r2SCAN+rVV10//rev-vdW-DF2 run on surface reaction SiH2F2_ads → SiH2F_ads + F_ads on single-crystal Rh(211) (remark: the same calculation in rev-vdW-DF2 missed its lab check; it probably has a faster way to split; only an estimate, as no saddle converged; the slab's lower magnetic state isn't used; a reactant or product has no intact minimum) finished: transition-state level on the energy profile, with the gas-phase reactant as zero = -1.49 eV
optB88-vdW//rev-vdW-DF2 run on MoSi2(112) surface reaction MoF6* → MoF5* + F* (tetragonal structure, Si-terminated slab, 16.9 at./nm² of preadsorbed Si), 1.24 nm² of surface per periodic cell (remark: the same calculation in rev-vdW-DF2 missed its lab check on clean surfaces' barriers; the layer has a lower arrangement that the search missed; the surface itself rearranges; counts from the reactant's rearranged layer; only an estimate, as no saddle converged; further bonds break past the saddle) finished: transition-state level on the energy profile, with the gas-phase reactant as zero = -2.44 eV